Simulation summary

CClN (space group I4mm); rVV10; single-crystal elastic constant C11 6.37 GPa; single-crystal elastic constant C12 8.24 GPa; single-crystal elastic constant C13 1.46 GPa; single-crystal elastic constant C33 63.47 GPa; single-crystal elastic constant C44 -1.43 GPa
VNb7 (space group P4/mmm); PET-OMat-S (machine-learned potential); single-crystal elastic constant C11 172.5 GPa; single-crystal elastic constant C12 186.4 GPa; single-crystal elastic constant C13 144.9 GPa; single-crystal elastic constant C33 216.1 GPa; single-crystal elastic constant C44 -7.27 GPa
Y2S2Te (space group I4/mmm); MACE-MPA-0 (machine-learned potential); single-crystal elastic constant C11 85.16 GPa; single-crystal elastic constant C12 37.47 GPa; single-crystal elastic constant C13 21.28 GPa; single-crystal elastic constant C33 96.88 GPa; single-crystal elastic constant C44 -27.80 GPa
TiIr3Ga2 (space group P4/mmm), pressurized to 5 GPa; GGA-PBEsol (remark: doubtful); single-crystal elastic constant C11 444.2 GPa; single-crystal elastic constant C12 152.6 GPa
Pt4NiCuGa2 (space group P4/mmm); PET-OMat-S (machine-learned potential) (remark: doubtful: the cell is unstable against strain in DFT); single-crystal elastic constant C11 288.3 GPa; single-crystal elastic constant C12 94.28 GPa; single-crystal elastic constant C13 165.9 GPa; single-crystal elastic constant C33 278.7 GPa; single-crystal elastic constant C44 73.84 GPa
CsCl-type CoSi; WC (remark: doubtful: the cell is unstable against strain in DFT); single-crystal elastic constant C11 206.7 GPa; single-crystal elastic constant C12 230.9 GPa; single-crystal elastic constant C44 73.64 GPa
TlVF6 (space group R-3); SevenNet-0 (machine-learned potential) (remark: doubtful: it relaxed to a cell whose proportions differ from the given one's by over 8%); single-crystal elastic constant C11 -15.70 GPa; single-crystal elastic constant C12 14.10 GPa; single-crystal elastic constant C13 -0.50 GPa; single-crystal elastic constant C33 -0.06 GPa; single-crystal elastic constant C44 -33.70 GPa
Ti6CoNi (space group P-6m2); MACE-MPA-0 (machine-learned potential); single-crystal elastic constant C11 86.42 GPa; single-crystal elastic constant C12 165.5 GPa; single-crystal elastic constant C13 104.6 GPa; single-crystal elastic constant C33 213.1 GPa; single-crystal elastic constant C44 14.63 GPa
TiSeO (space group P31), on the lattice of GeSeO; PET-MAD-S 1.6 (machine-learned potential); single-crystal elastic constant C11 9.93 GPa; single-crystal elastic constant C12 4.85 GPa; single-crystal elastic constant C13 1.80 GPa; single-crystal elastic constant C33 57.21 GPa; single-crystal elastic constant C44 1.13 GPa
Ta2Cd (space group I4/mmm); GGA-PBEsol (remark: doubtful: differences from other cells or methods may come from unequal k-meshes, smearings or other settings); single-crystal elastic constant C11 185.7 GPa; single-crystal elastic constant C12 195.0 GPa; single-crystal elastic constant C13 116.7 GPa; single-crystal elastic constant C33 181.8 GPa; single-crystal elastic constant C44 92.15 GPa
CaMoO4 (space group I41/a), at 16 GPa; GGA-PBEsol; single-crystal elastic constant C11 246.5 GPa; single-crystal elastic constant C12 147.7 GPa; single-crystal elastic constant C13 98.23 GPa; single-crystal elastic constant C33 212.6 GPa; single-crystal elastic constant C44 43.87 GPa; vs observed: CaMoO4 (I41/a) at ambient pressure: C11 = 144 GPa (single crystal, 293 K), C13 = 44.6 GPa (single crystal), C33 = 125.86 GPa (single crystal); CaMoO4 (tetragonal 4/m, I41/a) at ambient pressure: C12 = 66 GPa (single crystal), C44 = 36.9 GPa (single crystal)
Nb2AuAl (space group I4/mmm); PET-MAD-S 1.6 (machine-learned potential); single-crystal elastic constant C11 190.4 GPa; single-crystal elastic constant C12 200.2 GPa; single-crystal elastic constant C13 126.4 GPa; single-crystal elastic constant C33 275.1 GPa; single-crystal elastic constant C44 104.0 GPa